With HSE06, we obtain for a Ga atom (bonded to 4 N at 1.94 to 1.96 Å; 3.4 Å from the defect's centre; 1.6 Å into the GaN from the interface at the N face (000-1) of GaN) at interstitial H (charge +1; 2.8 Å into the GaN from the interface at the N face (000-1) of GaN) in a stack of coherently strained Al$_{0.25}$Ga$_{0.75}$N on GaN(0001) (remark: one small model of the interface; the alloy is an ordered stand-in) a q$_{IAO}$(Ga) in the ground state of 0.86 e.

Calculations on an interstitial Cu atom (Cu$_{i}$) in cubic GaAl$_{3}$P$_{4}$ (P$\bar{4}$3m) (atomically ordered alloy, growth limit most favourable to defect formation, copper chemical potential of 0 eV measured from the element) with r2SCAN with HSE06 band edges (remark: a lower state may be missing; not checked against measurements) yield a formation energy in the +1 charge state with the Fermi level at the valence band maximum of -0.03 eV and a defect formation energy with E$_{F}$ halfway between the VBM and CBM of 1.12 eV.

Calculations on zincblende Zn$_{0.67}$Mg$_{0.33}$O with 4.17% Be cation substitution (fully relaxed Zn$_{30}$Mg$_{16}$Be$_{2}$O$_{48}$ supercell, one special quasi-random structure) with r2SCAN+rVV10 yield an effective coordination of Zn atoms of 4.0, a mean bond length at Zn sites of 1.969 Å, an effective coordination of Mg atoms of 4.0, a mean bond length at Mg sites of 1.958 Å, an effective coordination of Be atoms of 4.0 and a mean bond length at Be sites of 1.695 Å.

Calculations on an O atom (bonded to 4 In at 2.10 to 2.30 Å) in amorphous In$_{2}$O$_{3}$ (a-In$_{2}$O$_{3}$) (quenched structure 6, no defects) with r2SCAN with semicore states (remark: such values missed their lab check; a learned potential made the glass) yield a ¹⁷O quadrupolar coupling constant C_Q of 2.48 MHz.